Simulation summary

We ran r²SCAN on tetragonal NiCo$_2$Fe$_5$ (space group I4/mmm) (biaxially strained by +1% in the (001) plane) and found that its density of states within about 0.2 eV of the Fermi level is 0.581 states/eV per atom, its spin polarisation near the Fermi level is -55.42 %, its largest spin moment on one atom is 3.004 μB, its energy relative to the unstrained cell is 1.621 meV/atom and its mean in-plane stress, positive in tension is 2.650 GPa.
When rock-salt yttrium nitride (-1.5% (111) biaxial strain, out-of-plane dimension fixed) is calculated with BEEF-vdW, the energy relative to the unstrained cell is 8.715 meV/atom and the mean in-plane stress, positive in tension is -6.344 GPa.
We ran HSE on tetragonal InAu$_5$Co$_4$ (space group P4/mmm) (remark: doubtful: it relaxed to a cell whose proportions differ from the given one's by over 8%) and found that its volume is 16.5 Å³/atom.
We ran HSE on hexagonal Ru$_2$B$_3$ (space group P6$_3$/mmc) and found that its density of states within about 0.2 eV of the Fermi level is 0.145 states/eV per atom.
When tetragonal Fe$_5$Ge (space group P4/mmm) is calculated with r2SCAN+SOC, the calculated band gap is 0.00 eV.
We ran HSE on tetragonal MgBaPH (space group P4/nmm) (lattice parameters set to BaMgAsH values) and found that its calculated band gap is 2.23 eV.
We ran LDA on hexagonal SiGe (space group P$\bar{6}$m2) and found that its calculated smallest direct gap is 0.539 eV.
When orthorhombic NiRhCo$_6$ (space group Pmm2) is calculated with MACE-MPA-0 (machine-learned potential), the lowest optical phonon at the zone centre (negative if imaginary) is 101.3 cm⁻¹.
We ran r2SCAN+D3(BJ) on monoclinic C$_4$H$_4$O$_2$ (space group P2$_1$) (under 1 GPa pressure) and found that its mean electron mass is 1.67 m_e.
When monoclinic CoNbHfSi$_2$ (space group C2/m) is calculated with r²SCAN, the density of states within about 0.2 eV of the Fermi level is 0.536 states/eV per atom.
When TaSi7C3Ge5 (space group R3m) is calculated with HSE, the calculated band gap is 0.00 eV.
We ran optB86b-vdW on rhombohedral GaCu$_2$Ca (space group R$\bar{3}$m) and found that its volume is 18.7 Å³/atom.